Simulation summary

When BaCoSi2 (space group Pmmn) is calculated with r2SCAN meta-GGA, the energy of formation is -0.46 eV per atom. We ran r2SCAN+rVV10 on Ga2STe2 (space group Imm2) and found that its energy of formation is -0.50 eV per atom. We ran r2SCAN meta-GGA on C2In2Mg (space group P-3m1) and found that its energy of formation is 0.75 eV per atom. When AuNa2O2Rb (space group Pnnm) is calculated with r2SCAN meta-GGA, the energy of formation is -1.20 eV per atom. When CaFeO6Si2 (space group C2/c) is calculated with HSE06 hybrid DFT, the energy of formation is -2.76 eV per atom. In the lab, it shows a formation enthalpy of -2843.4 kJ/mol (hedenbergite, 298.15 K). We ran r2SCAN meta-GGA on Al2IrO6 (space group P321) and found that its energy of formation is -2.10 eV per atom. When Mg3Ni8U (space group R3m) is calculated with r2SCAN meta-GGA, the energy of formation is -0.21 eV per atom. When Ti5Te8 (space group C2/m) is calculated with r2SCAN meta-GGA, the energy of formation is -0.86 eV per atom.